Calculated properties

HSE06 hybrid DFT run on Pb₇Se₃Te₄ in No. 166, R3̄m configuration, 29% heteroatomic pairs (remark: doubtful: it includes the strain energy of another functional's geometry) finished: energy relative to the R3m order = -0.016 meV/atom
HSE06 hybrid DFT run on plutonium oxyfluoride in No. 129 finished: largest spin moment on one atom = 4.425 μB
HSE06 hybrid DFT run on cobalt phosphoselenide in No. 14, (100)-plane biaxial strain: -1.2% finished: longest distance from Co to its first shell of neighbours = 2.411 Å, strain normal to the (100) plane = 0.413 %
MEAM (force field) run on 36H-silicon carbide, (0001)-plane biaxial strain: -1.5% finished: energy relative to the unstrained cell = 8.406 meV/atom, mean in-plane stress, positive in tension = -8.741 GPa
OFR2 run on Cd₃SnS₃Te in No. 38 finished: density of states within about 0.2 eV of the Fermi level = 0.132 states/eV per atom
r2SCAN meta-GGA run on Nb₅Mo₃ in No. 123, at 10 GPa finished: change in volume = -4.270 %
MACE-MPA-0 (machine-learned potential) run on Hg₃PbTe₄ in No. 215 finished: bulk modulus = 35 GPa
r2SCAN meta-GGA run on Sc₄PSeS₂ in No. 74, Imma configuration, 62% heteroatomic pairs finished: formation energy = -1.96 eV/atom